First-principles data

[GGA-PBEsol] ditantalum silicide (Ta2Si) (No. 140): wavenumber of the lowest-lying optical phonon at the Brillouin zone centre (negative if imaginary) = 110.0 cm-1
[r²SCAN] BaMnWO6 (No. 149): wavenumber of the lowest-lying optical phonon at the Brillouin zone centre (negative if imaginary) = 67.55 cm-1
[HSE06+D3(BJ)] Na2ThBr6 (No. 162): wavenumber of the lowest-lying optical phonon at the Brillouin zone centre (negative if imaginary) = 23.89 cm-1
[r²SCAN] SeO3 (P6322): wavenumber of the lowest-lying optical phonon at the Brillouin zone centre (negative if imaginary) = 186.8 cm-1
[PET-OMat-S (machine-learned potential)] Nb3Rh (No. 225): wavenumber of the lowest-lying optical phonon at the Brillouin zone centre (negative if imaginary) = 165.4 cm-1
[HSE] LaScAs (No. 129): wavenumber of the lowest-lying optical phonon at the Brillouin zone centre (negative if imaginary) = 90.76 cm-1
[HSE] ordered Hf0.5Ti0.5Ru (No. 225), ε_biax = +1.2% in the (001) plane: wavenumber of the lowest-lying optical phonon at the Brillouin zone centre (negative if imaginary) = 174.3 cm-1
[PET-OMAD-S (machine-learned potential)] In3PS3 (No. 8): wavenumber of the lowest-lying optical phonon at the Brillouin zone centre (negative if imaginary) = 33.58 cm-1
[MACE-MPA-0 (machine-learned potential)] LuScSi2O7 (No. 5): wavenumber of the lowest-lying optical phonon at the Brillouin zone centre (negative if imaginary) = 117.5 cm-1
[SevenNet-0 (machine-learned potential)] CdZn5S4Te2 (P3m1): wavenumber of the lowest-lying optical phonon at the Brillouin zone centre (negative if imaginary) = 27.58 cm-1
[GGA-PBEsol] LaY2In (No. 123): wavenumber of the lowest-lying optical phonon at the Brillouin zone centre (negative if imaginary) = 76.59 cm-1
[PET-OMat-S (machine-learned potential)] Sn7Ge3PbSi (No. 156), at 3 GPa: wavenumber of the lowest-lying optical phonon at the Brillouin zone centre (negative if imaginary) = 20.63 cm-1
[HSE] Ba2RuTlO6 (Fm-3m), on the lattice of Ba2RuAlO6: wavenumber of the lowest-lying optical phonon at the Brillouin zone centre (negative if imaginary) = -114.2 cm-1
[r²SCAN] ordered In0.6Al0.4P0.8Sb0.2 (No. 44): wavenumber of the lowest-lying optical phonon at the Brillouin zone centre (negative if imaginary) = 45.99 cm-1
[GGA-PBEsol] NaSr2InI2Br4 (No. 1), at 2 GPa: wavenumber of the lowest-lying optical phonon at the Brillouin zone centre (negative if imaginary) = 32.06 cm-1, mean clamped-ion dielectric constant = 4.306, mean long-wavelength refractive index = 2.075
[HSE] Mg2Pb3S3Se2 (R-3m), -1% biaxial strain in the (10-10) plane: wavenumber of the lowest-lying optical phonon at the Brillouin zone centre (negative if imaginary) = 34.55 cm-1